Calculated properties

triclinic AgS<sub>2</sub>O<sub>6</sub>Cl<sub>2</sub> (P-1) by hybrid DFT (HSE06) → maximum absolute local magnetic moment on Ag (atomic-sphere integration) 0.58 μB